DFT results

Task: estimate the r2SCAN result for Ca3Pd9B2As (space group P-3m1).
Answer: CIELAB lightness L* 78, a* value -4, CIELAB yellow-blue coordinate b* 6 and chroma C* 7

Q: What does r2SCAN give for hexagonal Pt<sub>2</sub>NbGa (space group P6<sub>3</sub>/mmc, No. 194)?
A: The CIELAB lightness L* is 78, the a* value is -1, the CIELAB yellow-blue coordinate b* is 3 and the chroma C* is 3.

Q: What does r2SCAN give for orthorhombic MnAl<sub>2</sub> (space group Cmmm, No. 65)?
A: The CIELAB lightness L* is 81, the a* value is 1, the CIELAB yellow-blue coordinate b* is 1 and the chroma C* is 2.

Q: What does r2SCAN give for tetragonal Fe<sub>2</sub>RhAu (space group I4/mmm, No. 139)?
A: The CIELAB lightness L* is 82, the a* value is 2, the CIELAB yellow-blue coordinate b* is 5 and the chroma C* is 5.